Task: estimate the DFT-PBEsol result for a neutral antimony self-interstitial in Ag2CaHfSb4 in No. 99 (cell size N_atoms = 32).
Answer: displacement d_max of the most displaced host atom 1.648 Å

Q: What does DFT-r2SCAN give for a neutral nitrogen self-interstitial in N3OTi8 in No. 12 (cell size N_atoms = 36)?
A: The displacement d_max of the most displaced host atom is 0.159 Å.

Q: What does r2SCAN+D3(BJ) give for a neutral tin self-interstitial in Pt2S10Sn3 in No. 164 (cell size N_atoms = 45) (remark: doubtful: the cells may differ in a second way, such as a distortion that only some of them made, so their differences needn't come from the stated change)?
A: The displacement d_max of the most displaced host atom is 1.745 Å.

Task: estimate the DFT-PBEsol result for a neutral iron self-interstitial in filled skutterudite As12Fe4Pr (cell size N_atoms = 34) (remark: doubtful).
Answer: displacement d_max of the most displaced host atom 0.248 Å

Q: What does DFT-r2SCAN give for a neutral O interstitial in Ca6NbO8 in Fm-3m (30-atom cell)?
A: The displacement d_max of the most displaced host atom is 0.359 Å.

Q: What does DFT-r2SCAN give for a neutral missing nickel atom in Ni4PdPt in No. 216 (cell size N_atoms = 24)?
A: The displacement d_max of the most displaced host atom is 0.155 Å.

Task: estimate the DFT-r2SCAN result for a neutral palladium self-interstitial in CaPd2Sc2 in No. 127 (cell size N_atoms = 30).
Answer: displacement d_max of the most displaced host atom 0.783 Å

Q: What does DFT-HSE06 give for a neutral zinc self-interstitial in CdSSe5Zn5 in No. 8 (cell size N_atoms = 36)?
A: The displacement d_max of the most displaced host atom is 0.157 Å.

Q: What does DFT-PBEsol give for neutral cobalt on the bromine site in Br2CoH4O2 in No. 12 (cell size N_atoms = 27)?
A: The displacement d_max of the most displaced host atom is 0.125 Å.

Task: estimate the DFT-r2SCAN result for a neutral oxygen self-interstitial in Ba4Nb3O12Sc in No. 229 (cell size N_atoms = 40).
Answer: displacement d_max of the most displaced host atom 1.058 Å

Q: What does DFT-r2SCAN give for a neutral boron interstitial in AsHgPd5 in No. 123 (cell size N_atoms = 28)?
A: The displacement d_max of the most displaced host atom is 0.272 Å.

Q: What does DFT-r2SCAN give for a neutral magnesium self-interstitial in AgIMg2O6 in No. 146 (cell size N_atoms = 40)?
A: The displacement d_max of the most displaced host atom is 0.493 Å.

Task: estimate the DFT-PBEsol result for a neutral Sn vacancy (site 1 of 2) in AgSn2Sb3 in Cc (36-atom cell).
Answer: displacement d_max of the most displaced host atom 2.483 Å

Task: estimate the DFT-r2SCAN result for a neutral hydrogen interstitial in Ge2Nb5Sb in No. 140 (cell size N_atoms = 32).
Answer: displacement d_max of the most displaced host atom 0.039 Å

Task: estimate the DFT-HSE06 result for a neutral O interstitial in LuAlNb2O8 in P1 (36-atom cell).
Answer: displacement d_max of the most displaced host atom 0.746 Å

Q: What does DFT-r2SCAN give for a neutral neon interstitial in As2BiLa4 in No. 11 (cell size N_atoms = 28)?
A: The displacement d_max of the most displaced host atom is 0.246 Å.

Task: estimate the r2SCAN+D3(BJ) result for a neutral copper interstitial in NbS2Se2W in No. 8 (cell size N_atoms = 24).
Answer: displacement d_max of the most displaced host atom 0.167 Å

Task: estimate the DFT-r2SCAN result for neutral molybdenum on the tantalum site (site 3 of 3) in Mo3Ta5 in No. 123 (cell size N_atoms = 32).
Answer: displacement d_max of the most displaced host atom 0.029 Å

Q: What does DFT-r2SCAN give for a neutral hydrogen interstitial in elpasolite BiCs2F6Na in No. 225 (cell size N_atoms = 30)?
A: The displacement d_max of the most displaced host atom is 1.099 Å.

Q: What does DFT-r2SCAN give for a neutral Rh interstitial in LaRhC2 in P41 (32-atom cell)?
A: The displacement d_max of the most displaced host atom is 0.450 Å.

Q: What does DFT-r2SCAN give for a neutral potassium self-interstitial in Cl6K2MnNa in No. 87 (cell size N_atoms = 30)?
A: The displacement d_max of the most displaced host atom is 1.391 Å.

Task: estimate the DFT-r2SCAN result for a neutral Si interstitial in Ge2Si5C5 in P3m1 (48-atom cell).
Answer: displacement d_max of the most displaced host atom 1.812 Å

Task: estimate the DFT-r2SCAN result for a neutral nitrogen self-interstitial in AlN8ScY6 in No. 166 (cell size N_atoms = 48).
Answer: displacement d_max of the most displaced host atom 0.981 Å

Task: estimate the DFT-r2SCAN result for a neutral hydrogen interstitial in CSb2Sc4 in No. 139 (cell size N_atoms = 35).
Answer: displacement d_max of the most displaced host atom 0.245 Å

Task: estimate the DFT-r2SCAN result for a neutral tin self-interstitial in Ag2SiSnTe4 in No. 42 (cell size N_atoms = 32).
Answer: displacement d_max of the most displaced host atom 2.010 Å

Q: What does DFT-r2SCAN give for a neutral zinc self-interstitial in Cr2Te4Zn in No. 227 (cell size N_atoms = 28)?
A: The displacement d_max of the most displaced host atom is 0.188 Å.

Q: What does DFT-PBEsol give for a neutral O vacancy (site 2 of 4) in YTiSi2O7 in C2 (33-atom cell)?
A: The displacement d_max of the most displaced host atom is 0.217 Å.

Q: What does DFT-r2SCAN give for a neutral copper self-interstitial in Ca2CuGe3Zn4 in No. 115 (cell size N_atoms = 30)?
A: The displacement d_max of the most displaced host atom is 0.620 Å.

Q: What does DFT-r2SCAN give for a neutral H interstitial in ZnSiO3 in R32 (40-atom cell)?
A: The displacement d_max of the most displaced host atom is 0.391 Å.

Task: estimate the DFT-r2SCAN result for a neutral cadmium self-interstitial in Cd7S5Se3Zn in No. 156 (cell size N_atoms = 48).
Answer: displacement d_max of the most displaced host atom 0.191 Å

Q: What does DFT-r2SCAN give for a neutral copper interstitial in B2Ba2O6Sr in No. 12 (cell size N_atoms = 33)?
A: The displacement d_max of the most displaced host atom is 0.549 Å.

Task: estimate the DFT-r2SCAN result for a neutral hydrogen interstitial in Co4FePt5 in No. 47 (cell size N_atoms = 40).
Answer: displacement d_max of the most displaced host atom 0.073 Å